Computed values

compound & case & functional & remark & shortest Ru-Ru bond distance [Å] & length of the longest ruthenium–ruthenium bond [Å] & d(Ru–S_ads) [Å] \\
\hline
adsorbate-free Ru(0001) & surface Ru atom (bonded to 9 Ru, and to S of the adsorbate; level with the adsorbate-free surface's top heavy atom; one of 2 alike) beside reacted HexSH (split into C6H13S (on Ru) and H (on Ru)), coverage 0.99 per nm² & r²SCAN+rVV10 & other products may be lower & 2.59 & 2.80 & 2.31 \\